First-principles data

Calculations on CsKAgSb in Ama2 with DFT-PBEsol yield a compression modulus of 17 GPa.

With MACE-MPA-0 (machine-learned potential), we obtain for Cr2Ag2SbS6 in C2/m a compression modulus of 52 GPa.

Calculations on Cu3Au-type MgPt₃ with PET-OMat-S (machine-learned potential) yield a compression modulus of 180 GPa.

Calculations on Hf2PtPb in P4/mmm with DFT-r2SCAN yield a compression modulus of 140 GPa.